First-principles data

PBEsol predicts that Si: silicon with 2 Al and 1 P added, and 4 Si removed, in charge state −2, structure 75e9a7 has an energy from the start of 0.16 eV.
PBEsol predicts that HfO2: the (−111) surface of monoclinic HfO2 with 2 F, 2 N, 1 O and 1 H added, structure 5acadf has an energy from the start of -9.06 eV.
PBEsol predicts that SiC: 4H-SiC with 3 O added and 1 C removed, in charge state +2, structure 1f12c7 has an energy from the start of -1.88 eV.